Calculated properties

Crystal & System & Functional & Remark & Result \\
\hline
product state of Mo(cht)(CO)$_3$ → Mo(cht)(CO)$_2$* + CO on amorphous HfO$_2$ with 6.7 OH per nm² & reaction Mo(cht)(CO)2* + H2 → Mo(cht)(CO)(H2)* + CO (with further changes of bonds), 1.19 nm² cell & ωB97M-V//r2SCAN+rVV10 & not checked against measurements; one patch of a glass that a learned potential made; the precursor's own reaction is doubtful; the reference surface relaxed to a lower form; the surface rearranged as it relaxed & reaction energy (from the separated reactants to the adsorbed products) 0.93 eV \\
bare Cu(111) & bis(ethylcyclopentadienyl)ruthenium adsorbed on a full inhibitor layer of 1,3-diisopropylimidazol-2-ylidene (bound by IiPr → IiPr*; 1.3 per nm²), 1.48 nm² cell, gas at 10 Pa & transition-state theory on r2SCAN+rVV10 & not checked against measurements; with estimated vibrations & log10 of the equilibrium fractional coverage by the intact molecule, ignoring reactions (250 °C) -7.4 \\
W(110) (clean surface) & reaction WF6 → WF5* + F* at a full inhibitor layer of acetylacetone (enol) (bound by Hacac → C5H7O2* + ½ H2; 2.7 per nm²), 1.48 nm² cell, gas at 10 Pa & transition-state theory on rev-vdW-DF2//r2SCAN+rVV10 & not checked against measurements; the adsorbed precursor is ionized, so this holds only at about one per cell; the inhibitors move aside, over an unknown barrier; the product can fall back, so it assumes a further step that takes 1 s; the top may be a constrained point on the way into the layer; with estimated vibrations & log10 of the net rate per site in s⁻¹, ignoring competing reactions (250 °C) -22.0; log10 of the net rate per site in s⁻¹, ignoring competing reactions (400 °C) -19.9; log10 of the net rate per site in s⁻¹, ignoring competing reactions (550 °C) -18.6 \\
clean TiN(100) surface & reaction Co(CO)3(NO) → O* + C3CoNO3* at a full inhibitor layer of aniline (bound by aniline → C6H6N* + ½ H2; 4.5 per nm²), 1.78 nm² cell & r2SCAN+rVV10 & not checked against measurements & transition-state energy (relative to the separated reactants) 1.70 eV; activation barrier (from the adsorbed state) 2.01 eV; shift of the transition-state energy by the inhibitor (inhibited less uninhibited surface, each at its best site) 3.65 eV; reaction energy (from the separated reactants to the adsorbed products) -0.38 eV \\
amorphous SiO2 with 4.1 OH per nm² & HfCl4 adsorbed on a full inhibitor layer of (tert-butyl)(dimethylamino)dimethylsilane (bound by SiMe2(tBu)(NMe2) + H* → SiC6H15* + C2H7N; 2.1 per nm²), 1.45 nm² cell, gas at 10 Pa & transition-state theory on rev-vdW-DF2//r2SCAN+rVV10 & not checked against measurements; one patch of a glass that a learned potential made; the slab has a lower form; with estimated vibrations & log10 of the equilibrium fractional coverage by the intact molecule, ignoring reactions (250 °C) -8.5 \\
Si(100)-(2×1) surface with one OH and one H per dimer and all OH groups aligned on one side of the row & reaction Ru(tmm)(CO)3 → Ru(tmm)(CO)2* + CO (Ru(tmm)(CO)3 = tricarbonyl(trimethylenemethane)ruthenium) at a full inhibitor layer of (dimethylamino)trimethylsilane (bound by SiMe3(NMe2) + H* → SiC3H9* + C2H7N; 3.4 per nm²), less one molecule per cell,, 1.18 nm² cell & rev-vdW-DF2//r2SCAN+rVV10 & not checked against measurements; from a constrained structure, not a true saddle & transition-state energy (relative to the separated reactants) 1.37 eV; activation barrier (from the adsorbed state) 2.07 eV; shift of the transition-state energy by the inhibitor (inhibited less uninhibited surface, each at its best site) 0.20 eV \\
Ru(0001) (clean surface) & reaction [C2H5S2]* + Ru(tmm)(CO)3 → [C2H5S2]Ru(tmm)(CO)2* + CO (Ru(tmm)(CO)3 = tricarbonyl(trimethylenemethane)ruthenium) at a full inhibitor layer of 1,2-ethanedithiol (bound by ethanedithiol → C2H5S2* + ½ H2; 3.2 per nm²), 1.57 nm² cell, gas at 10 Pa & transition-state theory on r2SCAN+rVV10 & not checked against measurements; from a constrained structure, not a true saddle; the top may be a constrained point on the way into the layer; with estimated vibrations & log10 of the prefactor of the reaction from the adsorbed state in s⁻¹ (250 °C) 12.1; log10 of the rate constant of the reaction from the adsorbed state in s⁻¹ (250 °C) -0.9 \\
clean a-Al$_2$O$_3$ surface & tricarbonyl(trimethylenemethane)ruthenium adsorbed on a full inhibitor layer of (dimethylamino)trimethylsilane (bound by SiMe3(NMe2) → SiC4H12N* + CH3*; 0.9 per nm²), 1.11 nm² cell & transition-state theory on optB88-vdW//r2SCAN+rVV10 & not checked against measurements; one patch of a glass that a learned potential made; with estimated vibrations & Arrhenius activation energy of molecular desorption (250 °C) 0.98 eV; log10 of the rate constant of molecular desorption in s⁻¹ (150 °C) 5.8; log10 of the rate constant of molecular desorption in s⁻¹ (250 °C) 8.1; log10 of the rate constant of molecular desorption in s⁻¹ (350 °C) 9.6 \\